Task: estimate the DFT-PBEsol result for a neutral Te-site vacancy (V(Te)) (4-fold site) in a sheet of lanthanum tritelluride (LaTe3) (32-atom cell).
Answer: average DOS within approximately ±0.4 eV of the Fermi level 0.554 states/eV per atom

Task: estimate the DFT (LDA) result for molybdenum diboride (MoB2) in P6_3/mmc (remark: doubtful).
Answer: average DOS within approximately ±0.4 eV of the Fermi level 0.293 states/eV per atom

Q: What does WC give for Zr on the Ta site (Zr(Ta)) in ordered Ta0.5Nb0.5Co3 in Fm-3m (1 in 4)?
A: The average DOS within approximately ±0.4 eV of the Fermi level is 1.128 states/eV per atom.

Q: What does DFT-PBEsol give for FeB-type titanium monoboride?
A: The average DOS within approximately ±0.4 eV of the Fermi level is 0.531 states/eV per atom.

Task: estimate the DFT-PBEsol result for cobalt monoaluminide (CoAl) in P2_13.
Answer: average DOS within approximately ±0.4 eV of the Fermi level 0.895 states/eV per atom

Q: What does GFN1-xTB (tight binding) give for N on the C site (N(C)) in Si3CGe2 in P3m1 (under +2.25% of biaxial strain in the (0001) plane (on the ordered crystal's own axes), 1 in 4)?
A: The average DOS within approximately ±0.4 eV of the Fermi level is 0.155 states/eV per atom.

Q: What does DFT-PBEsol give for a neutral Nb-site vacancy (V(Nb)) (site 3 of 3) in NbMo in Cmm2 (24-atom cell)?
A: The average DOS within approximately ±0.4 eV of the Fermi level is 0.801 states/eV per atom.

Q: What does LAK give for PtPdGeSi in Pmn2_1?
A: The average DOS within approximately ±0.4 eV of the Fermi level is 0.250 states/eV per atom.

Q: What does SCAN give for Ca4InBi in P4mm (remark: doubtful)?
A: The average DOS within approximately ±0.4 eV of the Fermi level is 0.630 states/eV per atom.

Task: estimate the r2SCAN+rVV10 result for Ti2SiGe in Pmmm.
Answer: average DOS within approximately ±0.4 eV of the Fermi level 0.564 states/eV per atom

Task: estimate the DFT-r2SCAN result for W substituting for Mo in ScTaMo4 in F-43m (25% W).
Answer: average DOS within approximately ±0.4 eV of the Fermi level 0.481 states/eV per atom

Q: What does DFT (LDA) give for CoNiSi4 in P4/mmm?
A: The average DOS within approximately ±0.4 eV of the Fermi level is 0.196 states/eV per atom.